ωB97X-D3(BJ) gives gaseous PMe2(SMe)⁺ (doublet, cation of: (methanethiolato)dimethylphosphine) an energy of zero-point vibrations of 3.154 eV.

ωB97X-D3(BJ) gives gaseous (SiH2O)3 (name: cyclotrisiloxane) an energy of zero-point vibrations of 1.885 eV.

ωB97X-D3(BJ) gives gaseous MoCl(NMe2)⁺ (quartet, cation of: chloro(dimethylamido)molybdenum) an energy of zero-point vibrations of 2.273 eV.

ωB97X-D3(BJ) predicts that gaseous WF4(OH) (name: tetrafluoro(hydroxo)tungsten) has an energy of zero-point vibrations of 0.633 eV, a lowest harmonic vibrational frequency of 135 1/cm and a highest harmonic frequency of 3759 1/cm.

ωB97X-D3(BJ) gives gaseous SbH2Cl⁻ (doublet, anion of: chlorodihydridoantimony) an energy of zero-point vibrations of 0.344 eV.

ωB97X-D3(BJ) gives gaseous GaH2(PH3)⁻ (singlet, anion of: dihydrido(phosphine)gallium) an energy of zero-point vibrations of 0.987 eV, a lowest harmonic vibrational frequency of 68 1/cm and a highest harmonic frequency of 2454 1/cm.

ωB97X-D3(BJ) gives gaseous IrF5⁺ (quartet, cation of: iridium pentafluoride) an energy of zero-point vibrations of 0.334 eV, a lowest harmonic vibrational frequency of 135 1/cm and a highest harmonic frequency of 790 1/cm.

ωB97X-D3(BJ) predicts that gaseous MgEtCl⁻ (doublet, anion of: chloro(ethyl)magnesium) has an energy of zero-point vibrations of 1.739 eV.

ωB97X-D3(BJ) gives gaseous ReS3⁺ (singlet, cation of: rhenium trisulfide) an energy of zero-point vibrations of 0.149 eV.

ωB97X-D3(BJ) gives gaseous SiF3(hfac) (name: trifluoro(hexafluoroacetylacetonato)silane) an energy of zero-point vibrations of 2.137 eV.

ωB97X-D3(BJ) gives gaseous NbF2Cl⁻ (quartet, anion of: chlorodifluoroniobium) (remark: a ground state's spin is unsure) an energy of zero-point vibrations of 0.107 eV.

ωB97X-D3(BJ) predicts that gaseous SiCpH⁺ (doublet, cation of: (cyclopentadienyl)hydridosilicon) has an energy of zero-point vibrations of 2.501 eV.

ωB97X-D3(BJ) predicts that gaseous SiCl2(NEt2)⁻ (singlet, anion of: dichloro(diethylamido)silicon) has an energy of zero-point vibrations of 3.874 eV.

ωB97X-D3(BJ) predicts that gaseous RhCp(CO)(PH3) (name: carbonyl(cyclopentadienyl)(phosphine)rhodium) has an energy of zero-point vibrations of 3.317 eV.

ωB97X-D3(BJ) gives gaseous NH2I⁻ (doublet, in loosely held pieces, anion of: iodoamine) an energy of zero-point vibrations of 0.557 eV.

ωB97X-D3(BJ) predicts that gaseous ZnCl2(NH3)⁺ (doublet, cation of: amminedichlorozinc) has an energy of zero-point vibrations of 1.128 eV, a lowest harmonic vibrational frequency of 14 1/cm and a highest harmonic frequency of 3548 1/cm.

ωB97X-D3(BJ) predicts that gaseous MoCl5(NCO)⁻ (doublet, anion of: pentachloro(isocyanato)molybdenum) has an energy of zero-point vibrations of 0.538 eV.

ωB97X-D3(BJ) predicts that gaseous NbBr3⁻ (quartet, anion of: niobium tribromide) has an energy of zero-point vibrations of 0.054 eV.

ωB97X-D3(BJ) predicts that gaseous GeF4(NHMe2)⁺ (doublet, in loosely held pieces, cation of: (dimethylamine)tetrafluorogermanium) has an energy of zero-point vibrations of 2.758 eV.

ωB97X-D3(BJ) predicts that gaseous ScCl3(OMe2)⁻ (doublet, anion of: trichloro(dimethyl ether)scandium) has an energy of zero-point vibrations of 2.317 eV.

ωB97X-D3(BJ) predicts that gaseous Pd(acac)2⁻ (doublet, anion of: bis(acetylacetonato)palladium) has an energy of zero-point vibrations of 6.086 eV.

ωB97X-D3(BJ) gives gaseous Mo(C2H4)⁺ (sextet, cation of: (ethylene)molybdenum) an energy of zero-point vibrations of 1.446 eV, a lowest harmonic vibrational frequency of 259 1/cm and a highest harmonic frequency of 3247 1/cm.

ωB97X-D3(BJ) predicts that gaseous Si(SiMe3)F2⁺ (singlet, cation of: difluoro(trimethylsilyl)silicon) has an energy of zero-point vibrations of 3.223 eV.

ωB97X-D3(BJ) predicts that gaseous CdMe2⁺ (doublet, cation of: dimethylcadmium) has an energy of zero-point vibrations of 1.871 eV.

ωB97X-D3(BJ) gives gaseous TiH2⁺ (quartet, rearranged, cation of: titanium dihydride) an energy of zero-point vibrations of 0.385 eV.

ωB97X-D3(BJ) gives gaseous IrI4 (name: iridium tetraiodide) an energy of zero-point vibrations of 0.069 eV, a lowest harmonic vibrational frequency of 26 1/cm and a highest harmonic frequency of 247 1/cm.

ωB97X-D3(BJ) predicts that gaseous AlCl2(OH)⁺ (doublet, cation of: dichloro(hydroxo)aluminium) has an energy of zero-point vibrations of 0.434 eV, a lowest harmonic vibrational frequency of 151 1/cm and a highest harmonic frequency of 3985 1/cm.

ωB97X-D3(BJ) predicts that gaseous HfMeF3 (name: trifluoro(methyl)hafnium) has an energy of zero-point vibrations of 1.101 eV, a lowest harmonic vibrational frequency of 70 1/cm and a highest harmonic frequency of 3122 1/cm.

ωB97X-D3(BJ) gives gaseous TeH(NMe2) (name: (dimethylamido)hydridotellurium) an energy of zero-point vibrations of 2.434 eV.

ωB97X-D3(BJ) predicts that gaseous Sn(OEt) (name: ethoxotin) has an energy of zero-point vibrations of 1.900 eV.

ωB97X-D3(BJ) predicts that gaseous ZnEt2(NCMe)⁺ (doublet, cation of: (acetonitrile)diethylzinc) has an energy of zero-point vibrations of 4.764 eV.

ωB97X-D3(BJ) predicts that gaseous AlMe(NH2) (name: amido(methyl)aluminium) has an energy of zero-point vibrations of 1.651 eV, a lowest harmonic vibrational frequency of 36 1/cm and a highest harmonic frequency of 3689 1/cm.